Computed values

r2SCAN+rVV10//rev-vdW-DF2 gives ZrZn22 [Fd-3m] (remark: not checked against measurements) a harmonic free energy of formation at 200 °C of -0.079 eV/atom, a harmonic free energy of formation at 300 °C of -0.078 eV/atom and a harmonic free energy of formation at 400 °C of -0.078 eV/atom.

TASK gives V_O with 2 added H near the a-HfO<sub>2</sub>/a-InGaZn<sub>4</sub>O<sub>7</sub> interface (a-InGaZn<sub>4</sub>O<sub>7</sub> side of interface 1, d = 0.6 Å) (remark: one site in one model; one charge is only metastable; the glass itself may hold the carrier; the same calculation in HSE06 missed its lab check) a transition level above valence band of amorphous InGaZn4O7 (+2/0) of 2.29 eV.

r2SCAN predicts that a Zn atom (neighbours O at 1.91, 1.98 and 2.05 Å; nearest metal Zn at 2.81 Å; 2.03 Å from the defect) with the most spin in its sphere at an O vacancy holding one H (charge 0; as H on metal; the missing O was bonded to 5 Zn; nearest metals Zn at 2.0 Å, Zn at 2.2 Å, Zn at 2.2 Å, Zn at 2.4 Å and Zn at 2.4 Å) in amorphous Ga-Zn oxide (Ga:Zn = 1:5) (remark: not checked against measurements; a learned potential made the glass; it may ionize in a larger cell; the isotropic part lacks core polarization; this form is never the stable one in HSE06) has an isotropic ⁶⁷Zn hyperfine coupling of 331 MHz, a principal ⁶⁷Zn hyperfine value (smallest in size) of 319 MHz, a principal ⁶⁷Zn hyperfine value (middle in size) of 323 MHz and a principal ⁶⁷Zn hyperfine value (largest in size) of 350 MHz.

HSE06-D3(BJ)//r2SCAN+rVV10 with a ωB97M-V cluster correction gives the etch step (*O)Si(OH)3 + HCOOH(g) → *OH + Si(OCHO)(OH)3(g) (HCOOH breaking the last Si-O back bond; once the site has reacted with 2 H2O) on (101) surface of α-cristobalite SiO<sub>2</sub> with a single-silanol density of 4.9 nm⁻² (periodic slab with a lateral area of 1.63 nm²) (remark: r2SCAN+rVV10 missed its lab check on barriers) an activation barrier (from the adsorbed state) of 1.89 eV, a transition-state energy (relative to the separated reactants) of 1.04 eV, a reverse barrier (from the adsorbed products) of 1.37 eV and an overall barrier (largest rise from any state to a later one, desorption included) of 1.89 eV.

RPBE on r2SCAN geometries gives a Co-for-N substitution in trigonal V<sub>2</sub>N [#162] (lowest-energy inequivalent site, rich limits bounded by the elemental phases or spontaneous vacancy formation, competing compounds not considered) (remark: not checked against measurements) a solution energy (V-rich, Co from bulk Co) of 2.13 eV and a solution energy (N-rich, Co from bulk Co) of 4.67 eV.

ωB97X-D3(BJ) predicts that the gas-phase oxidative addition IrCp(CO) + HI → IrHCpI(CO) has a Hirshfeld charge on the Ir in the first reactant of 0.03 e, a I-H distance (reacting bond in the second reactant) of 1.61 Å, a I-H Mayer bond order (reacting bond in the second reactant) of 0.99 and a Hirshfeld charge on the I in the second reactant of -0.06 e.

transition-state theory on r2SCAN-D4//PBE0-D3(BJ) with Lindemann falloff gives the gas-phase reaction AlH2(EtCp) → AlH + EtCpH (EtCpH: 1-ethylcyclopentadiene) (remark: the same calculation in ωB97M-V missed its lab check on main-group rates; the saddle lies below the separated products; a bond opens before this saddle, over an unknown barrier) a log10 of an upper bound on the rate constant in s⁻¹ (300 °C, in 100 Pa of N2) of -5.1.

TASK gives D022 TaPd<sub>3</sub> [#139] (remark: not checked against measurements) a product ρλ of resistivity and mean free path (constant mean free path, along a) of 13.6 ×10⁻¹⁶ Ω m², a product ρλ of resistivity and mean free path (constant mean free path, along c) of 18.6 ×10⁻¹⁶ Ω m² and a product ρλ of resistivity and mean free path (constant mean free path, averaged over directions) of 14.9 ×10⁻¹⁶ Ω m².

PBEsol gives an interstitial Pd atom in zinc blende SiC (lowest-energy structure on the migration pathway) (remark: a rival form or path lies close; not checked against measurements) an isotropic principal value of the elastic dipole (positive if it expands the crystal) (charge 0) of 24.1 eV.

LAK on r2SCAN geometries gives 4H-SiC:Al (P63mc, [Al] = 1.0×10²¹ cm⁻³, 2.08% of Si sites) (r2SCAN cell dimensions of the dopant-free crystal, periodic neutral dopants, h site 4-fold coordinated by C, local point group 3m, spin-orbit effects excluded) (remark: the same calculation in HSE06 missed its lab check; another form is close in energy, and other methods may prefer it) an optical effective mass along c (undoped host with as many holes in rigid bands) of 0.988 m_e and an optical effective mass perpendicular to c (undoped host with as many holes in rigid bands) of 1.11 m_e.

r2SCAN ΔSCF on r2SCAN+rVV10 geometries gives a C atom (bonded to 3 H and Ga; one of 3 alike) of intact adsorbed GaMe3 on amorphous Al<sub>2</sub>O<sub>3</sub> surface at a coverage of 7.2 OH per nm² (areal coverage of 0.90 per square nanometer) (remark: not checked against measurements; one small patch, and a learned potential made the glass; the surface is metastable, as it has a lower form; a bond of the surface opens) a core-level C 1s binding-energy shift (relative to C bonded to 3 H and Ga in gaseous GaMe3) of -1.40 eV, an initial-state part of the C 1s shift (relative to C bonded to 3 H and Ga in gaseous GaMe3) of -0.60 eV and a final-state (screening) part of the C 1s shift (relative to C bonded to 3 H and Ga in gaseous GaMe3) of -0.80 eV.

LAK on r2SCAN geometries gives an O atom (bonded to 3 In and 1 Zn at 2.07 to 2.15 Å) in In-Ga-Zn oxide (amorphous, 3:1:1 metal atomic ratio) (defect-free quenched configuration #4) (remark: such values missed their lab check; a learned potential made the glass) a quadrupole coupling C_Q of ¹⁷O of 2.68 MHz.

rev-vdW-DF2 gives O<sub>2</sub>* → 2 O* on Ir(211) (remark: it probably has a faster way to split) a O-O distance in the transition state (breaking bond) of 1.54 Å, a magnitude of the transition state's imaginary frequency (rigid slab) of 365 cm-1, a net Bader charge on the adsorbate in the transition state of -0.78 e and a zero-point correction to the forward barrier of -0.03 eV.

LC-ωPBE-D3(BJ)/SMD//B3LYP-D4 with no outer waters gives the aqueous ligand substitution [Ta(O<sub>2</sub>)(OH)<sub>3</sub>(H<sub>2</sub>O)<sub>2</sub>] + H<sub>2</sub>O<sub>2</sub> → [Ta(O<sub>2</sub>)<sub>2</sub>(OH)(H<sub>2</sub>O)<sub>3</sub>] + H<sub>2</sub>O (ligand, in any protonation state: peroxide) (remark: not checked against measurements, and ωB97M-V/SMD's mean absolute error on binding constants is 8.1 log units) a log10 of the equilibrium constant at 25 °C of -1.1.

HSE06 predicts that Mo on Hf's site in monoclinic HfO2 [P21/c] (charge 0, spin 1, about C1 symmetry, nucleus: O with 2 Hf at 2.04 to 2.11 Å and 1 Mo at 2.05 Å, 2.05 Å from the atom with the most spin) has a principal ¹⁷O hyperfine value (smallest in size) of 2.37 MHz, a principal ¹⁷O hyperfine value (middle in size) of -5.05 MHz, a principal ¹⁷O hyperfine value (largest in size) of 7.32 MHz and a core-polarization part of the isotropic ¹⁷O hyperfine coupling of 2.90 MHz.

transition-state theory on r2SCAN+rVV10 (no better than guessing on published processes) predicts that the initial uptake of tricarbonyl(2,3-dimethylbutadiene)ruthenium after the inhibitor pyridine (100 Pa; a full layer wherever it stays) on bare Cu(111) surface versus a methylated amorphous SiO<sub>2</sub> surface used to model SiOCH, with 2.8 Si-CH<sub>3</sub> and 1.4 OH per nm² (gas-phase precursor at a pressure of 10 Pa) (remark: this method missed its lab check on sticking probabilities; first steps on ideal surfaces, not a film's selectivity; one patch of a glass that a learned potential made; the slab may have a lower form; this approach missed its lab check on selectivity; uptake on Cu(111) may be too low; uptake on SiOCH may be too low) has a log10 of the uptake rate on Cu(111) over that on SiOCH (150 °C) of -26.8.